DFT results

formula  case  theory  remark  result
monoclinic zirconia  Mg_Zr defect, charge -1, spin 1/2, about C1 symmetry, nucleus: O with 3 Zr at 2.05 to 2.20 Å, 2.71 Å from the atom with the most spin  DD-PBE0 on HSE06 geometries  this charge is never the stable one  isotropic hyperfine parameter a for ¹⁷O -10.3 MHz; anisotropic ¹⁷O hyperfine coupling constant b (A∥ = a + 2b) -9.05 MHz; net unpaired spin inside the atomic Voronoi polyhedron 0.051 electrons
gas-phase formation of Zr(HCOO)F₃ and HF from ZrF₄ and HCOOH by protonolysis  -  transition-state theory with Eckart tunneling on CCSD(T)//ωB97X-D3(BJ)  the same calculation in ωB97M-V missed its lab check on rates; overstated, as the saddle lies below the reactants; its basis overbinds saddles with such heavy atoms, so the barrier is probably too low  log10(k∞/cm³ molecule⁻¹ s⁻¹) at 100 °C -12.0; log10(k∞/cm³ molecule⁻¹ s⁻¹) at 200 °C -12.4; log10(k∞/cm³ molecule⁻¹ s⁻¹) at 300 °C -12.7; log10(k∞/cm³ molecule⁻¹ s⁻¹) at 400 °C -12.8
Al in place of Hf paired with a vacancy of O at the 180° domain wall on (100) in polar orthorhombic (Pca21) Hf0.5Zr0.5O2  with the tetragonal pattern reversed and the polar layers in register, cations ordered in planes that alternate along c, charge +1, defect at (0, 0, 0) and (0.25, -0.25, 0.25) of the non-polar parent's cell, 3-fold O site, one defect per 51 Å² of wall  r²SCAN+rVV10  the defect changes its form as the wall passes  shortest bond distance around Al at the energetically preferred domain-wall site 1.83 Å; Al Bader charge at the energetically favored wall site 2.59 e; distance from Al to its nearest bonded neighbor in the preferred domain 1.81 Å; Bader partial charge of the aluminum atom in its preferred domain 2.59 e
silicon-I  B_Si–Fᵢ pair, defect charge 0, near-Cs geometry, strictly C1  HSE06 at r²SCAN's lattice  -  mean F–Si distance over 2 neighbors of the defect F atom in a 64-site cell with one k-point 1.751 Å; mean B–Si distance over 2 neighbors of the defect B atom in a 64-site cell with one k-point 2.043 Å
Al_6/θ-TaN(0001):NH (1 ML, on the next N sites)  minimum-energy configuration found, non-reacted with the surface  r²SCAN+rVV10  this method missed its lab check; rests on an intact structure that is metastable against reacting with the surface; the program warned about an electronic state; the slab's magnetism may be an artefact; an idealized termination  energy to split into supported clusters of 4 and 2 atoms -0.88 eV
dissociative electron attachment to gas-phase PH₂Br yielding Br⁻ and PH₂  -  r²SCAN-D4//ωB97X-D3(BJ)  not checked against measurements  0 K thermochemical limit for the reaction -0.63 eV
gas-phase reaction NH3 + cyclo[OSiH2OSiH2OSiH2] → NH2SiH2OSiH2OSiH2OH  second reactant: a molecular model of a siloxane ring of three Si; surface modeled: silica  PW6B95-D3(BJ)//ωB97X-D3(BJ)  not checked against measurements  activation enthalpy at 298 K relative to the separated reactants on the singlet surface 113.8 kJ/mol
CH* → C* + H* on C-precovered Rh(111) (4.0 C atoms/nm²)  supercell area of 1.01 nm²  r²SCAN+rVV10//rev-vdW-DF2  not checked against measurements; the slab's lower magnetic state isn't used  ΔEr (each adsorbed species calculated separately) 0.66 eV